DFT results

BaZrO$_{2}$Se [P4/mmm, #123] by DFT (PBE) -> bulk modulus 98 GPa
Na$_{4}$RuIrO$_{6}$ [C2, #5] by MACE-MPA-0 (machine-learned potential) -> bulk modulus 88 GPa
ordered Si$_{0.5}$Ge$_{0.5}$ [C2/m, #12] by PET-OMat-S (machine-learned potential) -> bulk modulus 72 GPa
InPO3 [R3m] by rev-vdW-DF2 -> bulk modulus 87 GPa